Task: estimate the WC result for ScB12 (space group #225) (under 1.5 GPa pressure).
Answer: density of states within about 0.4 eV of the Fermi level 0.080 states/eV per atom

Task: estimate the r²SCAN result for Ti2CoPd2Si4 (space group #164) (uniaxial strain ε = +1.6% along [11-20]).
Answer: theoretical band gap 0.00 eV

Q: What does HSE give for AgGaTe2 (space group I-42d)?
A: The formation energy is -0.40 eV per atom.
As measured, it has a formation enthalpy of -140.2 kJ/mol, or -0.3633 eV/atom.

Q: What does HSE give for NbTi2SSe5 (space group #156)?
A: The density of states within about 0.2 eV of the Fermi level is 0.282 states/eV per atom.

Task: estimate the rVV10 result for Ca2CrO3Br (space group P4/nmm) (remark: not the ground state).
Answer: hole mass (harmonic mean over directions) 2.809 m_e, largest spin moment on one atom 2.681 μB, magnetocrystalline anisotropy (positive for an easy axis) 0.002 meV/atom, magnetocrystalline anisotropy per volume (positive for an easy axis) 0.017 MJ/m³ and orbital moment of the most magnetic element -0.029 μB

Task: estimate the PBEsol+DMFT result for Nb3Co3Pt2 (space group Pmm2).
Answer: largest lasting moment of a d shell in the paramagnet 0.916 μB, largest instantaneous moment of a d shell 1.733 μB and mass enhancement of the quasiparticles 2.195

Task: estimate the SCAN result for Mn2B (space group #140) (uniaxial strain ε = -1.5% along [100]).
Answer: density of states within about 0.2 eV of the Fermi level 0.790 states/eV per atom

Q: What does r²SCAN give for YBiO3 (space group P-3m1)?
A: The formation energy is -2.53 eV per atom.

Q: What does HSE give for Au4Si (space group #87)?
A: The density of states within about 0.2 eV of the Fermi level is 0.215 states/eV per atom.

Task: estimate the r2SCAN+D3(BJ) result for Hf2Zr2NbS10 (space group P3m1) (+1% biaxial strain in the (0001) plane, other dimensions held).
Answer: mean distance to the nearest neighbour 2.542 Å, shortest distance from Zr to its first shell of neighbours 2.554 Å and longest distance from Zr to its first shell of neighbours 2.555 Å

Task: estimate the r2SCAN+rVV10 result for GaS (space group #166) (remark: doubtful).
Answer: mean electron effective mass 0.54 electron masses

Task: estimate the r²SCAN result for Ta8W (space group #139).
Answer: density of states within about 0.2 eV of the Fermi level 1.139 states/eV per atom

Task: estimate the AM05 result for MgMnF6 (space group P312) (remark: doubtful).
Answer: hole mass (harmonic mean over directions) 5.210 m_e

Task: estimate the GGA-PBEsol result for Cr4Al3 (space group #139) ((001)-plane biaxial strain: +1.6%) (remark: doubtful).
Answer: volume 12.8 Å³ per atom

Q: What does GGA-PBEsol give for Cu2HgSiSTe3 (space group #8)?
A: The lattice constant a is 8.384 Å, the lattice constant b is 8.431 Å, the lattice constant c is 6.983 Å, the density is 6.387 g/cm³, the mean distance to the nearest neighbour is 2.403 Å and the β of the conventional cell is 125.7 °.

Q: What does HSE give for TlYbF3 (space group #221) (remark: doubtful: two programs disagree under PBEsol; 4f levels left out)?
A: The theoretical band gap is 5.70 eV.